Within PET-MAD-S 1.6 (machine-learned potential), SiO2 [P2_1] (+4.5% shear strain between [100] and [010]) is found to have an energy relative to the unstrained structure of 2.550 meV per atom and a shearing stress of 1.203 GPa. Within DFT (r2SCAN), X2-Y2SiO5 [C2/c] (+1.5% biaxial strain in the (010) plane, other dimensions held) is found to have an energy relative to the unstrained structure of 4.662 meV per atom and a mean biaxial stress (tension positive) of 4.007 GPa. C9H9ClN2O2 [P-1] (+2.4% biaxial strain in the (001) plane) was studied in SevenNet-0+D3(BJ) (machine-learned potential), where its energy relative to the unstrained structure equals 0.473 meV per atom and its mean biaxial stress (tension positive) equals 0.329 GPa. Within DFT (PBEsol), RbYO2 [R-3m] (+3.38% shear strain between [11-20] and [1-100]) is found to have an energy relative to the unstrained structure of 4.130 meV per atom and a shearing stress of 2.336 GPa. Within rev-vdW-DF2, MgV2O2F8 [C2/m] (-1% biaxial strain in the (001) plane) is found to have an energy relative to the unstrained structure of 1.051 meV per atom and a mean biaxial stress (tension positive) of -0.804 GPa. Ti2Co3NiSiGe3 [P1] (+2% uniaxial strain along [100]) was studied in MACE-MPA-0 (machine-learned potential), where its energy relative to the unstrained structure equals 3.740 meV per atom and its axial stress under uniaxial loading (tensile positive) equals 4.112 GPa. La4Ag2PbGa [R-3m] (+2.4% uniaxial strain along [11-20]) was studied in MACE-MPA-0 (machine-learned potential), where its energy relative to the unstrained structure equals 2.369 meV per atom and its axial stress under uniaxial loading (tensile positive) equals 1.116 GPa. Within r²SCAN+D3(BJ), TiTeSe2 [Pm] (+1.2% uniaxial strain along [100]) is found to have an energy relative to the unstrained structure of 1.033 meV per atom and an axial stress under uniaxial loading (tensile positive) of 1.293 GPa. Ti4Mo3 [Cm] (+2% biaxial strain in the (010) plane) was studied in EAM (force field), where its energy relative to the unstrained structure equals 8.334 meV per atom and its mean biaxial stress (tension positive) equals 3.902 GPa. Within MACE-MPA-0 (machine-learned potential), InGa6N4As3 [R3m] (-0.5% biaxial strain in the (0001) plane) is found to have an energy relative to the unstrained structure of 0.361 meV per atom and a mean biaxial stress (tension positive) of -0.673 GPa. Within DFT (r2SCAN), Cr6IrRh [Pm-3] (+2% biaxial strain in the (001) plane) (remark: doubtful) is found to have an energy relative to the unstrained structure of 14.81 meV per atom. Within DFT (PBEsol), Sr2ScTaO6 [P4/mmm] (+1.5% uniaxial strain along [001], other dimensions held) is found to have an energy relative to the unstrained structure of 2.436 meV per atom and an axial stress under uniaxial loading (tensile positive) of 4.302 GPa. In7Te [Fm-3m] (+1.6% uniaxial strain along [111], other dimensions held) was studied in DFT (PBEsol), where its energy relative to the unstrained structure equals 1.590 meV per atom and its axial stress under uniaxial loading (tensile positive) equals 1.140 GPa. Within SevenNet-l3i5 (machine-learned potential), ordered Mo1.5W1.5Si [R32] (+1% biaxial strain in the (0001) plane) is found to have an energy relative to the unstrained structure of 2.471 meV per atom and a mean biaxial stress (tension positive) of 2.585 GPa. 2H-SrNiO3 (+1.6% biaxial strain in the (11-20) plane) was studied in AM05, where its energy relative to the unstrained structure equals 4.257 meV per atom and its mean biaxial stress (tension positive) equals 3.644 GPa. Pd3In [Pm-3m] (+1.6% uniaxial strain along [111]) was studied in SevenNet-l3i5 (machine-learned potential), where its energy relative to the unstrained structure equals 2.052 meV per atom and its axial stress under uniaxial loading (tensile positive) equals 2.474 GPa. Within DFT (PBEsol), PtF4 [I4_1md] (+0.75% uniaxial strain along [110]) (remark: doubtful: the cell may not be fully relaxed) is found to have an energy relative to the unstrained structure of -0.090 meV per atom and an axial stress under uniaxial loading (tensile positive) of 0.124 GPa. Within r²SCAN+rVV10, Pb3Sb2O8 [C2/m] (+3% biaxial strain in the (001) plane, other dimensions held) is found to have an energy relative to the unstrained structure of 10.74 meV per atom and a mean biaxial stress (tension positive) of 3.646 GPa. Hf4ScGaN2 [P-6m2] (-1% uniaxial strain along [1-100]) was studied in PET-MAD-S 1.6 (machine-learned potential), where its energy relative to the unstrained structure equals 1.285 meV per atom and its axial stress under uniaxial loading (tensile positive) equals -2.468 GPa. Within DFT (PBEsol), YTeF [P6_3/mmc] (+1.2% uniaxial strain along [11-20]) is found to have an energy relative to the unstrained structure of 0.765 meV per atom and an axial stress under uniaxial loading (tensile positive) of 0.939 GPa. scheelite-type ScVO4 [I41/a] (-2.4% uniaxial strain along [110]) was studied in PET-OMat-S (machine-learned potential), where its energy relative to the unstrained structure equals 0.762 meV per atom and its axial stress under uniaxial loading (tensile positive) equals -0.949 GPa. Li2RhGa [F-43m] (+2.4% biaxial strain in the (001) plane) was studied in N12 (remark: doubtful), where its energy relative to the unstrained structure equals 4.615 meV per atom. La2Rh2PdSn3 [Amm2] (+1% biaxial strain in the (001) plane) was studied in SevenNet-l3i5 (machine-learned potential), where its energy relative to the unstrained structure equals 0.707 meV per atom and its mean biaxial stress (tension positive) equals 0.467 GPa. Within PET-OMat-S (machine-learned potential), WV2O6 [P42/mnm] (+1.5% uniaxial strain along [100], other dimensions held) is found to have an energy relative to the unstrained structure of 2.044 meV per atom and an axial stress under uniaxial loading (tensile positive) of 3.833 GPa. Within PET-OMat-S (machine-learned potential), Cs2Li2RhO4 [Immm] (+3% biaxial strain in the (001) plane) is found to have an energy relative to the unstrained structure of 10.71 meV per atom and a mean biaxial stress (tension positive) of 3.226 GPa. TaVGe [Imma] (-2.4% uniaxial strain along [100], other dimensions held) was studied in DFT (r2SCAN) (remark: doubtful), where its energy relative to the unstrained structure equals 9.109 meV per atom. PtPdSi2 [P2_1/m] (+3.6% biaxial strain in the (010) plane) was studied in DFT (r2SCAN) (remark: doubtful), where its energy relative to the unstrained structure equals 23.84 meV per atom. ZnAl2O4 spinel (-0.5% uniaxial strain along [110]) was studied in DFT (r2SCAN), where its energy relative to the unstrained structure equals 0.246 meV per atom and its axial stress under uniaxial loading (tensile positive) equals -1.462 GPa. Within SevenNet-l3i5 (machine-learned potential), RuCoAg2Al6 [P3m1] (-3.6% biaxial strain in the (10-10) plane) is found to have an energy relative to the unstrained structure of 28.75 meV per atom and a mean biaxial stress (tension positive) of -8.079 GPa. Within r²SCAN+D3(BJ), CdClI [P21/m] (+3.6% uniaxial strain along [001]) is found to have an energy relative to the unstrained structure of 4.473 meV per atom and an axial stress under uniaxial loading (tensile positive) of 1.324 GPa. Ca2SnO4 [Pbam] (+3% biaxial strain in the (010) plane, other dimensions held) was studied in DFT (r2SCAN), where its energy relative to the unstrained structure equals 20.60 meV per atom and its mean biaxial stress (tension positive) equals 8.145 GPa. Within optPBE-vdW, Sn3Ge12Pb [P3m1] (+1% uniaxial strain along [11-20]) (remark: doubtful: the cell's symmetry or starting geometry may have kept it from a lower structure) is found to have an energy relative to the unstrained structure of 0.239 meV per atom and an axial stress under uniaxial loading (tensile positive) of 0.540 GPa.